Computed values

According to DFT (r2SCAN), Au grain boundary diffusion along the Σ9 (221)[1-10] symmetric tilt boundary in fcc Cu (remark: this method missed its lab check) has an energy of the segregated solute minus that at its most stable site in bulk Cu of -0.23 eV.